Compound  Space group  Case  Functional  Remark  Result
Mn5SSe3Te  R3m  -  LDA  not the ground state  mean density of states in a window of roughly ±0.2 eV centred on E_F 0.395 states/eV per atom; spin polarization near the Fermi level -80.69 %; largest local spin magnetic moment μ_spin 4.836 Bohr magnetons
PdNi2Al  P4/mmm  under 5 GPa pressure  r²SCAN  -  mean density of states in a window of roughly ±0.2 eV centred on E_F 0.593 states/eV per atom; Fermi velocity averaged over the Fermi surface 3.314 10⁵ m/s; spin polarization near the Fermi level -64.79 %; largest local spin magnetic moment μ_spin 0.436 Bohr magnetons
AgIn  C2/m  -  r²SCAN  -  mean density of states in a window of roughly ±0.2 eV centred on E_F 0.304 states/eV per atom; Fermi velocity averaged over the Fermi surface 12.68 10⁵ m/s
TiNbRu3Ga  Amm2  +3% uniaxial strain along [001]  HSE06  -  mean density of states in a window of roughly ±0.2 eV centred on E_F 0.105 states/eV per atom; strain energy 12.53 meV per atom; applied uniaxial stress (σ > 0 for tension) 9.189 GPa
RbF2  I4/mmm  +3% uniaxial strain along [100], other dimensions held  LDA (VWN)  -  mean density of states in a window of roughly ±0.2 eV centred on E_F 1.376 states/eV per atom; Fermi velocity averaged over the Fermi surface 1.260 10⁵ m/s
CaLaN4  C2  -  r²SCAN  -  mean density of states in a window of roughly ±0.2 eV centred on E_F 0.480 states/eV per atom; free-carrier plasma energy averaged over all directions 4.824 eV; product of resistivity and electron mean free path, averaged over directions 11.73 10⁻¹⁶ Ω m²
HfZr2Pt3Sn3  Amm2  -  HSE06  -  mean density of states in a window of roughly ±0.2 eV centred on E_F 0.382 states/eV per atom
LuZnGa3  I4mm  -  PBEsol  -  mean density of states in a window of roughly ±0.2 eV centred on E_F 0.255 states/eV per atom; free-carrier plasma energy averaged over all directions 4.924 eV; intraband plasma energy for polarisation parallel to the basal plane 5.344 eV; product of resistivity and electron mean free path, averaged over directions 16.99 10⁻¹⁶ Ω m²; basal-plane resistivity scaling figure of merit (ρ_0λ) 14.95 10⁻¹⁶ Ω m²; ρ_0λ along c 23.37 10⁻¹⁶ Ω m²
Ti5Al2  C2/m  under 12 GPa pressure  HISS  doubtful: the average over energy may be far from the value at the Fermi level itself, and can even change the other way  mean density of states in a window of roughly ±0.2 eV centred on E_F 0.509 states/eV per atom
SrAg2Ga  R-3m  uniaxial strain ∥ [1-100]: +1.6%  r²SCAN  -  mean density of states in a window of roughly ±0.2 eV centred on E_F 0.470 states/eV per atom; Fermi velocity averaged over the Fermi surface 7.016 10⁵ m/s; strain energy 1.438 meV per atom; applied uniaxial stress (σ > 0 for tension) 1.226 GPa
Sc2HfN2  Immm  -  r²SCAN  -  mean density of states in a window of roughly ±0.2 eV centred on E_F 0.476 states/eV per atom
Pd2AuAl  P4/mmm  -  PBEsol+SOC  -  mean density of states in a window of roughly ±0.2 eV centred on E_F 0.336 states/eV per atom; Fermi velocity averaged over the Fermi surface 7.696 10⁵ m/s